First-principles data

HISS predicts that the (001) face of Pd<sub>4</sub>Al (space group P2<sub>1</sub>3) (slab thickness = 6.6 Å) (remark: doubtful: it includes the strain energy of another functional's geometry) has a surface energy of 1.5 J/m².
r2SCAN meta-GGA gives MgCuSb (space group Cmc2<sub>1</sub>) a lattice constant a of 4.340 Å, a lattice constant b of 7.515 Å and a lattice constant c of 7.180 Å.
r²SCAN+D3(BJ) gives a neutral vacancy on the oxygen sublattice (site 2 of 3) in BaLaTi<sub>2</sub>O<sub>6</sub> (space group P4/mmm) (30-atom supercell, referenced to the pure elements) a formation energy of 6.0 eV.
HSE06+D3(BJ) predicts that neutral antisite antimony on the hafnium sublattice in HfSbSe<sub>4</sub> (space group C2/m) (36-atom host supercell) has a density of states within about 0.4 eV of the Fermi level of 0.274 states/eV per atom.
PET-OMAD-S (machine-learned potential) predicts that a neutral vacancy on the titanium sublattice in Zr<sub>2</sub>TiSn (space group P4/mmm) (32-atom supercell, referenced to the pure elements) has a formation energy of 1.3 eV.
DFT (PBEsol) predicts that Cs2N3Br (space group P4/mbm) has a shear modulus (Hill average) of 8.74 GPa, a Young's modulus (Hill average) of 22.23 GPa, an elastic constant C11 of 28.02 GPa, an elastic constant C12 of 12.12 GPa and an elastic constant C13 of 9.46 GPa.
HSE06 hybrid DFT predicts that Sc<sub>2</sub>TiGa<sub>9</sub> (space group P4/mmm) has a density of states within about 0.4 eV of the Fermi level of 0.331 states/eV per atom.
vdW-DF2 predicts that a neutral vacancy on the palladium sublattice in La<sub>2</sub>Pd<sub>2</sub>Au<sub>3</sub> (space group C2/m) (28-atom host supercell) has a density of states within about 0.4 eV of the Fermi level of 0.525 states/eV per atom.
r²SCAN+D3(BJ) gives Pt substituting for Te in hexagonal GaTe (space group P63/mmc) (1 in 16) a substitution energy of 1.5 eV.
r2SCAN meta-GGA gives Hf<sub>3</sub>Zr<sub>5</sub>N<sub>8</sub> (space group P-1) a lattice constant a of 3.222 Å, a lattice constant b of 5.604 Å and a lattice constant c of 10.70 Å.
HSE06 hybrid DFT gives the (001) face of TaPt<sub>2</sub> (space group Pnma) (slab thickness = 17.0 Å) (remark: doubtful: it includes the strain energy of another functional's geometry) a surface energy of 2.2 J/m².
RS-DDH gives neutral antisite tin on the silicon sublattice (site 2 of 4) in SnSi<sub>7</sub>Ge<sub>8</sub> (space group Amm2) (32-atom host supercell) a calculated widest gap near the Fermi level of 0.740 eV and a calculated gap between filled and empty levels of 0.740 eV.